DFT results

| Crystal | Symmetry | System | Method | Remark | Result |
|---|---|---|---|---|---|
| amorphous SiO2 with 4.1 OH per nm² | - | (cyclopentadienyl)trimethoxohafnium adsorbed on a full inhibitor layer of bis(dimethylamino)dimethylsilane (bound by SiMe2(NMe2)2 + H* → SiC4H12N* + C2H7N; 2.1 per nm²), 1.45 nm² cell | transition-state theory on r²SCAN+rVV10 | not checked against measurements; one patch of a glass that a learned potential made; the slab has a lower form; with estimated vibrations | activation energy of non-dissociative desorption at 250 °C (Arrhenius) 0.65 eV; log10 of the frequency factor for molecular desorption in s⁻¹ at 250 °C 18.3; log10 k_des (k_des in s⁻¹) for desorption of the intact molecule at 150 °C 10.6; log10 k_des (k_des in s⁻¹) for desorption of the intact molecule at 250 °C 12.1; log10 k_des (k_des in s⁻¹) for desorption of the intact molecule at 350 °C 13.1 |
| Co/Si-terminated CoSi₂(110) with adsorbed SiH₃Cl | - | - | rev-vdW-DF2 | some starts fell apart, so it may be short-lived | ZPE change on adsorption 0.02 eV; total net Bader charge summed over the adsorbate atoms 0.01 e; adsorption-induced work function change at a coverage of one adsorbate per 1.21 nm² -0.54 eV; maximum harmonic vibrational wavenumber of the adsorbate 2202 1/cm |
| hafnium (Hf) | P6₃/mmc, No. 194 | substitutional Mg solute on the Hf site at the (0001) deformation fault (I2) | r²SCAN | this method missed its lab check | change in fault energy per 1% of sites, estimated for a dilute random solid solution -11.2 mJ/m² |
| gaseous thiophene | - | - | ωB97M-V//ωB97X-D3(BJ) | - | first vertical ionization energy 8.97 eV; adiabatic IP 8.72 eV |
| a free-standing (011) film of 8 cation layers cut from polar orthorhombic (Pca21) Hf0.5Zr0.5O2 | - | polar axis c, Hf and Zr in alternate planes, with 1 H2O taken up on each face per 37 Å² cell | r²SCAN+rVV10 | not checked against measurements; it may have no barrier to the lower form; only metastable | distance between cation planes 1 and 2, counting from the positively polarised side 1.447 Å; distance between cation planes 2 and 3, counting from the positively polarised side 1.991 Å; distance between cation planes 3 and 4, counting from the positively polarised side 1.708 Å; distance between cation planes 4 and 5, counting from the positively polarised side 1.904 Å; distance between cation planes 5 and 6, counting from the positively polarised side 1.673 Å; distance between cation planes 6 and 7, counting from the positively polarised side 1.934 Å |
| CsCl-type HgLi | Pm-3m, No. 221 | r2SCAN lattice parameters and atomic positions | r²SCAN+SOC | - | ρ₀ × λ, isotropic constant electron mean free path 9.46 ×10⁻¹⁶ Ω m² |
| Sn(NMe2)4 adsorbed on amorphous InGaZnO4 with 6.9 OH per nm² | - | molecular adsorption, coverage 0.86 nm⁻² | HSE06-D3//r²SCAN+rVV10 | not checked against measurements; one small patch, and a learned potential made the glass; the surface is metastable, as it has a lower form; at best metastable, as a reacted form is lower in r2SCAN+rVV10 | ΔE_ads (negative means binding) -2.22 eV |
| elementary step CH₃CH₂CH₃* → CH₃CHCH₃* + H* over the silicon-terminated (021) facet of C49-phase TiSi₂ (axis convention a < c < b) | - | - | rev-vdW-DF2 | not checked against measurements | energy of reaction with all species adsorbed separately -0.37 eV |
| O-doped wurtzite Al₀.₇₅Sc₀.₂₅N with O on 6.25% of anion sites and charge-compensating vacancies on 2.08% of cation sites | - | (0001) film, 0% epitaxial strain, one Al₃₅Sc₁₂N₄₅O₃ SQS supercell | LDA | the same calculation in r2SCAN+rVV10 missed its lab check | thickness-mode electromechanical coupling coefficient kt² 16.9 % |
| bare Ir(111) | - | O atom (in MoO2; bonded to Mo, and to Ir of the surface) of the adsorbed product of the step MoO2Cl* → MoO2* + Cl* (earlier: MoO2Cl2 dissociates at its bond to Cl), coverage 0.98 per nm² | PBEsol ΔSCF on r²SCAN+rVV10 geometries | not checked against measurements; the product may have lower forms | O 1s binding energy shift relative to O bonded to Mo in gas-phase MoO₂Cl₂ (work function of the adsorbate-free surface added) -3.05 eV |
| beta-silicon nitride | P6₃/m, No. 176 | point defect Mg(Si), charge -1, spin 1/2, about Cs symmetry, nucleus: Mg with 4 N at 1.93 to 2.01 Å, part of the defect, 2.01 Å from the atom with the most spin | HSE | - | ²⁵Mg quadrupolar coupling constant CQ 8.84 MHz; asymmetry parameter η 0.57; spin-up minus spin-down electron count in the atom's Voronoi cell -0.001 electrons; s-projected spin magnetization within the atom's PAW sphere -0.001 electrons; Np↑ − Np↓ in the atom's PAW sphere -0.002 electrons |
| gas-phase dissociative ionization e⁻ + AlMe(NEtMe) → AlMe⁺ + NEtMe + 2 e⁻ | - | - | ωB97M-V//ωB97X-D3(BJ) | not checked against measurements | thermochemical threshold Eth(0 K) 9.91 eV |